First-principles data

harmonic transition-state theory on r²SCAN+rVV10//rev-vdW-DF2 predicts that the reaction Ir(CH2CHCH2)2* + H* → Ir(CH2CHCH2)* + CH3CHCH2* on Ir(100) (remark: the same calculation in rev-vdW-DF2 missed its lab check on barriers; only an estimate, as no saddle converged) has a log10 of the forward rate constant in s⁻¹ (200 °C, per site at unit coverages) of -1.5, a log10 of the forward rate constant in s⁻¹ (300 °C, per site at unit coverages) of 1.1, a log10 of the forward rate constant in s⁻¹ (400 °C, per site at unit coverages) of 2.9 and a log10 of the backward rate constant in s⁻¹ (300 °C, per site at unit coverages) of 5.3.
harmonic transition-state theory on rev-vdW-DF2 predicts that the reaction Ru(CH2CHCH2)2(cod)* → Ru(CH2CHCH2)(CH2CHCH)(cod)* + H* on Ru(0001) precovered with 7.5 NH per nm² (1.59 nm² cell, cod: 1,5-cyclooctadiene) (remark: this method missed its lab check on clean surfaces' barriers; the layer has a lower arrangement that the search missed; may be too fast, as any rise to the separated fragments isn't counted) has a log10 of the forward rate constant in s⁻¹ (200 °C) of 12.5, a log10 of the forward rate constant in s⁻¹ (300 °C) of 12.5 and a log10 of the forward rate constant in s⁻¹ (400 °C) of 12.5.
harmonic transition-state theory on r²SCAN+rVV10//rev-vdW-DF2 gives the reaction CO2* → CO* + O* on Mo(321) precovered with 9.0 CO per nm² (1.11 nm² cell) (remark: the same calculation in rev-vdW-DF2 missed its lab check on clean surfaces' barriers; the layer rearranges into a higher form than its reference, and a lower one may exist; the layer has a lower arrangement that the search missed; the barrier may be far too high, as the path may not begin at the reactant's lowest pose; the search may have missed a lower arrangement of the layer) a log10 of the forward rate constant in s⁻¹ (200 °C) of 7.0, a log10 of the forward rate constant in s⁻¹ (300 °C) of 8.2 and a log10 of the forward rate constant in s⁻¹ (400 °C) of 9.1.
harmonic transition-state theory on r²SCAN+rVV10//rev-vdW-DF2 gives the reaction Rh(C2H4)2(acac)* → Rh(C2H4)2* + acac* on Rh(211) precovered with 1.7 acac per nm² (1.78 nm² cell, acac: acetylacetonate) (remark: the same calculation in rev-vdW-DF2 missed its lab check on clean surfaces' barriers; a lower path may have been missed; DFT didn't follow the whole path; the slab's lower magnetic state isn't used; may be too fast, as any rise to the separated fragments isn't counted) a log10 of the forward rate constant in s⁻¹ (200 °C) of 8.3, a log10 of the forward rate constant in s⁻¹ (300 °C) of 9.4 and a log10 of the forward rate constant in s⁻¹ (400 °C) of 10.1.
harmonic transition-state theory on rev-vdW-DF2 gives the reaction HfH(cyclo[CCHCHCHCH])Cp(NH)Cl* → HfH(cyclo[CCHCHCHCH])(NH)Cl* + (Cp)* on Hf/N-terminated HfN(100) (remark: this method missed its lab check on barriers) a log10 of the forward rate constant in s⁻¹ (200 °C) of -3.0, a log10 of the forward rate constant in s⁻¹ (300 °C) of -0.2, a log10 of the forward rate constant in s⁻¹ (400 °C) of 1.7 and a log10 of the backward rate constant in s⁻¹ (300 °C, per site at unit coverages) of -1.6.
harmonic transition-state theory on optB88-vdW//rev-vdW-DF2 gives *H$_{2}$O → *OH + *H on NiAl(100) (Al-terminated) (remark: the same calculation in rev-vdW-DF2 missed its lab check on barriers) a log10 of the forward rate constant in s⁻¹ (200 °C) of 11.6, a log10 of the forward rate constant in s⁻¹ (300 °C) of 11.7, a log10 of the forward rate constant in s⁻¹ (400 °C) of 11.9, a log10 of the backward rate constant in s⁻¹ (300 °C, per site at unit coverages) of -3.2 and a log10 of the reaction probability per collision from the gas (300 °C) of 0.0.
harmonic transition-state theory on optB88-vdW//rev-vdW-DF2 gives Al(CH$_{3}$)$_{3}$Cl(ads) → Al(CH$_{3}$)$_{2}$Cl(ads) + CH$_{3}$(ads) on Al/Cu-terminated θ CuAl$_{2}$(101) (remark: the same calculation in rev-vdW-DF2 missed its lab check on barriers) a log10 of the forward rate constant in s⁻¹ (200 °C) of 10.8, a log10 of the forward rate constant in s⁻¹ (300 °C) of 11.2, a log10 of the forward rate constant in s⁻¹ (400 °C) of 11.5 and a log10 of the backward rate constant in s⁻¹ (300 °C, per site at unit coverages) of 5.2.
harmonic transition-state theory on rev-vdW-DF2 predicts that the reaction Si2H6* → SiH3SiH2* + H* on Ni/Si-terminated NiSi(111) precovered with 2.6 PF3 per nm² (1.16 nm² cell) (remark: this method missed its lab check on clean surfaces' barriers; the layer rearranges into a higher form than its reference, and a lower one may exist) has a log10 of the forward rate constant in s⁻¹ (200 °C) of 8.3, a log10 of the forward rate constant in s⁻¹ (300 °C) of 8.9, a log10 of the forward rate constant in s⁻¹ (400 °C) of 9.4 and a log10 of the backward rate constant in s⁻¹ (300 °C, per site at unit coverages) of -0.7.
harmonic transition-state theory on rev-vdW-DF2 predicts that CH$_{3}$C(CH)C(CH$_{2}$)CH$_{3}$(a) → CH$_{3}$C(CH)C(CH)CH$_{3}$(a) + H(a) on RuAl(110)-Al/Ru (remark: this method missed its lab check on barriers) has a log10 of the forward rate constant in s⁻¹ (200 °C) of 9.7, a log10 of the forward rate constant in s⁻¹ (300 °C) of 10.3, a log10 of the forward rate constant in s⁻¹ (400 °C) of 10.7 and a log10 of the backward rate constant in s⁻¹ (300 °C, per site at unit coverages) of 5.8.
harmonic transition-state theory on optB88-vdW//rev-vdW-DF2 predicts that Si$_{2}$Cl$_{6}$* → SiCl$_{2}$SiCl$_{3}$* + Cl* over Si-terminated tetragonal MoSi$_{2}$(112) in the presence of 2.4 (CH$_{3}$)$_{3}$CN per nm² (1.65 nm² of surface per periodic cell) (remark: the same calculation in rev-vdW-DF2 missed its lab check on clean surfaces' barriers; the barrier may be too low, as DFT didn't follow the whole path; may be too fast, as any rise to the separated fragments isn't counted) has a log10 of the forward rate constant in s⁻¹ (200 °C) of 7.1, a log10 of the forward rate constant in s⁻¹ (300 °C) of 8.1, a log10 of the forward rate constant in s⁻¹ (400 °C) of 8.9 and a log10 of the reaction probability per collision from the gas (300 °C, if the layer doesn't block it) of -2.8.
harmonic transition-state theory on RPBE//rev-vdW-DF2 predicts that the surface reaction cyclo[CH$_{2}$CH$_{2}$CHCHCH](ads) → CpH(ads) + H(ads) on Mo$_{5}$Si$_{3}$(110) with Si termination has a log10 of the forward rate constant in s⁻¹ (200 °C) of 6.5, a log10 of the forward rate constant in s⁻¹ (300 °C) of 7.6, a log10 of the forward rate constant in s⁻¹ (400 °C) of 8.3 and a log10 of the backward rate constant in s⁻¹ (300 °C, per site at unit coverages) of 5.3.
harmonic transition-state theory on r²SCAN+rVV10//rev-vdW-DF2 predicts that the fragmentation of adsorbed SiH$_{3}$Cl into adsorbed SiH$_{3}$ and one chlorine adatom on the Si-terminated (112) face of tetragonal WSi$_{2}$ with silicon predeposited at an areal density of 14.5 atoms/nm² (1.24 nm² of surface per periodic cell) (remark: the same calculation in rev-vdW-DF2 missed its lab check on clean surfaces' barriers; the surface itself rearranges; the layer rearranges into a lower form than its reference; an adsorbed state may be short-lived; the search may have missed a lower arrangement of the layer) has a log10 of the forward rate constant in s⁻¹ (200 °C) of 5.7, a log10 of the forward rate constant in s⁻¹ (300 °C) of 6.7 and a log10 of the forward rate constant in s⁻¹ (400 °C) of 7.5.
harmonic transition-state theory on optB88-vdW//rev-vdW-DF2 predicts that the reaction Cu(dmap)* → Cu* + dmap* on Al/Cu-terminated η2-CuAl(001) (axes b < c < a) (dmap: 1-dimethylamino-2-propoxide) (remark: the same calculation in rev-vdW-DF2 missed its lab check on barriers; the surface itself rearranges; DFT didn't follow the whole path) has a log10 of the forward rate constant in s⁻¹ (200 °C) of 7.8, a log10 of the forward rate constant in s⁻¹ (300 °C) of 8.6, a log10 of the forward rate constant in s⁻¹ (400 °C) of 9.2 and a log10 of the backward rate constant in s⁻¹ (300 °C, per site at unit coverages) of 8.5.
harmonic transition-state theory on optB88-vdW//rev-vdW-DF2 gives CH$_{3}$CH(CH$_{2}$)CH$_{3}$ transfer from adsorbed CpAl(CH$_{3}$CH(CH$_{2}$)CH$_{3}$)2 to the Al/Co-terminated CoAl(110) surface to leave adsorbed CpAl(CH$_{3}$CH(CH$_{2}$)CH$_{3}$) (remark: the same calculation in rev-vdW-DF2 missed its lab check on barriers; an adsorbate's ring lies on the surface, and has nearly left its metal) a log10 of the forward rate constant in s⁻¹ (200 °C) of 7.9, a log10 of the forward rate constant in s⁻¹ (300 °C) of 8.7 and a log10 of the forward rate constant in s⁻¹ (400 °C) of 9.3.
harmonic transition-state theory on rev-vdW-DF2 gives bond scission SiHCl$_{3}$* → SiHCl$_{2}$* + Cl* on the δ-Ni$_{2}$Si(100) slab (b < a < c) terminated in Ni and precovered with 22.9 Ni per nm² (1.05 nm² of surface per periodic cell) (remark: this method missed its lab check on clean surfaces' barriers; an adsorbed state may be short-lived; it may split as it lands; the saddle is mainly another motion than the bond's breaking) a log10 of the forward rate constant in s⁻¹ (200 °C) of 10.0, a log10 of the forward rate constant in s⁻¹ (300 °C) of 10.4 and a log10 of the forward rate constant in s⁻¹ (400 °C) of 10.7.
harmonic transition-state theory on optB88-vdW//rev-vdW-DF2 gives the reaction Ta(HI)NI3* → TaNI3* + HI* on N-terminated ε-TaN(10-11) (remark: the same calculation in rev-vdW-DF2 missed its lab check on barriers; only an estimate, as no saddle converged) a log10 of the forward rate constant in s⁻¹ (200 °C) of 6.7, a log10 of the forward rate constant in s⁻¹ (300 °C) of 7.8, a log10 of the forward rate constant in s⁻¹ (400 °C) of 8.6 and a log10 of the backward rate constant in s⁻¹ (300 °C, per site at unit coverages) of -1.2.
harmonic transition-state theory on RPBE//rev-vdW-DF2 predicts that Ni(TMEDA)Cl$_{2}$* + Al(CH$_{3}$)$_{2}$* → Ni(TMEDA)Cl* + Al(CH$_{3}$)$_{2}$Cl* on Al-terminated Ni$_{2}$Al$_{3}$(10-11) (tmeda: tetramethylethylenediamine) (remark: a lower path, on which other bonds change too, may exist; a much lower path may exist) has a log10 of the forward rate constant in s⁻¹ (200 °C, per site at unit coverages) of 0.0, a log10 of the forward rate constant in s⁻¹ (300 °C, per site at unit coverages) of 2.3, a log10 of the forward rate constant in s⁻¹ (400 °C, per site at unit coverages) of 3.9 and a log10 of the backward rate constant in s⁻¹ (300 °C, per site at unit coverages) of -3.5.
harmonic transition-state theory on RPBE//rev-vdW-DF2 gives the reaction Co(Me-amd)2* → Co(Me-amd)* + Me-amd* on Co/Si-terminated CoSi(100) precovered with 6.4 Cl per nm² (1.56 nm² cell, Me-amd: N,N'-dimethylacetamidinate) (remark: the barrier may be far too high, as the path may not begin at the reactant's lowest pose; no saddle, and the path may rise further; may be too fast, as any rise to the separated fragments isn't counted; DFT didn't follow the whole path; the reactant is unbound in this method, so this means little) a log10 of the forward rate constant in s⁻¹ (200 °C) of 5.3, a log10 of the forward rate constant in s⁻¹ (300 °C) of 6.7 and a log10 of the forward rate constant in s⁻¹ (400 °C) of 7.7.
harmonic transition-state theory on rev-vdW-DF2 predicts that the reaction AlCpI2* → AlCpI* + I* on Al/Rh-terminated RhAl(110) (remark: this method missed its lab check on barriers; an adsorbate's ring lies on the surface, and has nearly left its metal) has a log10 of the forward rate constant in s⁻¹ (200 °C) of 11.3, a log10 of the forward rate constant in s⁻¹ (300 °C) of 11.5, a log10 of the forward rate constant in s⁻¹ (400 °C) of 11.7 and a log10 of the backward rate constant in s⁻¹ (300 °C, per site at unit coverages) of 6.8.
harmonic transition-state theory on RPBE//rev-vdW-DF2 predicts that the decomposition of SiHCl$_{3}$* to SiHCl$_{2}$* + Cl* over silicon-terminated Mo$_{3}$Si(110) with preadsorbed iodine (5.9 atoms/nm²) (1.35 nm² of surface per periodic cell) (remark: the layer rearranges into a higher form than its reference, and a lower one may exist; only an estimate, as no saddle converged; the reactant is unbound in this method, so this means little) has a log10 of the forward rate constant in s⁻¹ (200 °C) of -23.5, a log10 of the forward rate constant in s⁻¹ (300 °C) of -17.5 and a log10 of the forward rate constant in s⁻¹ (400 °C) of -13.2.
harmonic transition-state theory on optB88-vdW//rev-vdW-DF2 predicts that the reaction SiH$_{3}$N(CH$_{3}$)$_{2}$* → N(CH$_{3}$)$_{2}$* + SiH$_{3}$* on Si-terminated NbSi$_{2}$(10-12) whose surface already holds 3.9 CH$_{3}$O per nm² (1.53 nm² of surface per periodic cell) (remark: the same calculation in rev-vdW-DF2 missed its lab check on clean surfaces' barriers; an adsorbed state may be short-lived; only an estimate, as no saddle converged; may be too fast, as any rise to the separated fragments isn't counted; further bonds break past the saddle) has a log10 of the forward rate constant in s⁻¹ (200 °C) of 10.1, a log10 of the forward rate constant in s⁻¹ (300 °C) of 10.6 and a log10 of the forward rate constant in s⁻¹ (400 °C) of 10.9.
harmonic transition-state theory on RPBE//rev-vdW-DF2 predicts that detachment of CH$_{2}$CCH$_{2}$ from surface-bound Pt(CH$_{2}$CCH$_{2}$), with both CH$_{2}$CCH$_{2}$ and Pt staying adsorbed, on Pt(111) (remark: the saddle has no imaginary mode on a rigid slab) has a log10 of the forward rate constant in s⁻¹ (200 °C) of 4.4, a log10 of the forward rate constant in s⁻¹ (300 °C) of 5.9, a log10 of the forward rate constant in s⁻¹ (400 °C) of 6.9 and a log10 of the backward rate constant in s⁻¹ (300 °C, per site at unit coverages) of 9.2.
harmonic transition-state theory on r²SCAN+rVV10//rev-vdW-DF2 gives Al(CH$_{3}$)$_{3}$Cl* + ZrCl$_{3}$* → Al(CH$_{3}$)$_{2}$Cl* + Zr(CH$_{3}$)Cl$_{3}$* over Al-terminated ZrAl$_{3}$(110) in the D0_23 structure (remark: the same calculation in rev-vdW-DF2 missed its lab check on barriers; the path's real top is probably higher; only an estimate, as no saddle converged) a log10 of the forward rate constant in s⁻¹ (200 °C, per site at unit coverages) of 11.2, a log10 of the forward rate constant in s⁻¹ (300 °C, per site at unit coverages) of 11.4, a log10 of the forward rate constant in s⁻¹ (400 °C, per site at unit coverages) of 11.6 and a log10 of the backward rate constant in s⁻¹ (300 °C, per site at unit coverages) of 1.3.
harmonic transition-state theory on rev-vdW-DF2 predicts that *Co(CO)$_{3}$(NO) decomposition to *Co(CO)$_{3}$ + *NO over the Si-terminated (111) facet of CoSi$_{2}$ already covered by 8.1 Cl adatoms per nm² (1.12 nm² of surface per periodic cell) (remark: this method missed its lab check on clean surfaces' barriers; the surface itself rearranges; only an estimate, as no saddle converged; may be too fast, as any rise to the separated fragments isn't counted) has a log10 of the forward rate constant in s⁻¹ (200 °C) of -12.7, a log10 of the forward rate constant in s⁻¹ (300 °C) of -8.1, a log10 of the forward rate constant in s⁻¹ (400 °C) of -4.9 and a log10 of the reaction probability per collision from the gas (300 °C, if the layer doesn't block it) of -22.7.
harmonic transition-state theory on rev-vdW-DF2 predicts that the reaction Ti(CH3)Cp2* → Ti(CH3)(Cp)* + (Cp)* on N/Ti-terminated TiN(100) (remark: this method missed its lab check on barriers) has a log10 of the forward rate constant in s⁻¹ (200 °C) of 11.2, a log10 of the forward rate constant in s⁻¹ (300 °C) of 11.6, a log10 of the forward rate constant in s⁻¹ (400 °C) of 11.8 and a log10 of the backward rate constant in s⁻¹ (300 °C, per site at unit coverages) of 9.7.
harmonic transition-state theory on r²SCAN+rVV10//rev-vdW-DF2 predicts that the decomposition of surface-bound SiH$_{2}$I$_{2}$ to surface-bound SiH$_{2}$I and I on Si-terminated MnP-type RhSi(011) (b < a < c) bearing a Cl precoverage of 8.8 per nm² (1.58 nm² of surface per periodic cell) (remark: the same calculation in rev-vdW-DF2 missed its lab check on clean surfaces' barriers; a lower path may have been missed) has a log10 of the forward rate constant in s⁻¹ (200 °C) of 2.2, a log10 of the forward rate constant in s⁻¹ (300 °C) of 4.1, a log10 of the forward rate constant in s⁻¹ (400 °C) of 5.4 and a log10 of the backward rate constant in s⁻¹ (300 °C, per site at unit coverages) of -3.9.
harmonic transition-state theory on RPBE//rev-vdW-DF2 predicts that the reaction Si(CH3)2(N(C(CH3)(NCH(CH3)2))(CH(CH3)2))* → iPr-amd* + Si(CH3)2* on Co(0001) (iPr-amd: N,N'-diisopropylacetamidinate) has a log10 of the forward rate constant in s⁻¹ (200 °C) of 5.3, a log10 of the forward rate constant in s⁻¹ (300 °C) of 6.6, a log10 of the forward rate constant in s⁻¹ (400 °C) of 7.6 and a log10 of the backward rate constant in s⁻¹ (300 °C, per site at unit coverages) of -0.1.
harmonic transition-state theory on rev-vdW-DF2 predicts that the elementary step Si$_{2}$Cl$_{6}$* → SiCl$_{2}$SiCl$_{3}$* + Cl* on NiSi$_{2}$(111) (Si termination) with CH$_{2}$CHCH$_{2}$ pre-adsorbed at 5.2 per nm² (1.15 nm² of surface per periodic cell) (remark: this method missed its lab check on clean surfaces' barriers; the surface itself rearranges; the layer has a lower arrangement that the search missed; the search may have missed a lower arrangement of the layer; the barrier may be too low, as DFT didn't follow the whole path; may be too fast, as any rise to the separated fragments isn't counted) has a log10 of the forward rate constant in s⁻¹ (200 °C) of -9.1, a log10 of the forward rate constant in s⁻¹ (300 °C) of -5.3 and a log10 of the forward rate constant in s⁻¹ (400 °C) of -2.6.
harmonic transition-state theory on r²SCAN+rVV10//rev-vdW-DF2 predicts that the elementary step SiCl$_{4}$* → SiCl$_{3}$* + Cl* on RuSi(110) (CsCl structure, Ru/Si termination) precovered with 12.3 O nm⁻² (0.97 nm² of surface per periodic cell) (remark: the same calculation in rev-vdW-DF2 missed its lab check on clean surfaces' barriers; the surface itself rearranges; the layer rearranges into a lower form than its reference; an adsorbed state may be short-lived; the layer has a lower arrangement that the search missed; counts from the reactant's rearranged layer; the search may have missed a lower arrangement of the layer; may include a further rebuilding of the surface; only an estimate, as no saddle converged; may be too fast, as any rise to the separated fragments isn't counted; DFT didn't follow the whole path) has a log10 of the forward rate constant in s⁻¹ (200 °C) of -10.5, a log10 of the forward rate constant in s⁻¹ (300 °C) of -6.4 and a log10 of the forward rate constant in s⁻¹ (400 °C) of -3.6.